Calculated properties

Q: What does MACE-MPA-0 (machine-learned potential) give for InGaAs2O8 (Immm)?
A: The bulk modulus is 170 GPa.

Q: What does PET-OMAD-S (machine-learned potential) give for hexagonal intermetallic Be$_{5}$Hf (P6/mmm, hexagonal)?
A: The bulk modulus is 118 GPa.

Q: What does DFT-PBEsol give for CrAu3 (Pm-3m) (remark: not the ground state)?
A: The bulk modulus is 157 GPa.

Q: What does DFT-PBEsol give for tetragonal intermetallic Zr$_{2}$RuZn (P4/mmm, tetragonal)?
A: The bulk modulus is 149 GPa.

Q: What does SevenNet-0+D3(BJ) (machine-learned potential) give for GeAlSbSe (P3m1)?
A: The bulk modulus is 44 GPa.

Task: estimate the DFT-PBEsol result for monoclinic intermetallic MnVCo$_{6}$In$_{4}$ (C2/m, monoclinic).
Answer: bulk modulus 164 GPa

Task: estimate the PET-OMat-S (machine-learned potential) result for SrPb3S4 (Cmmm).
Answer: bulk modulus 50 GPa

Task: estimate the DFT-PBEsol result for Al3PAs2 (I-4m2).
Answer: bulk modulus 77 GPa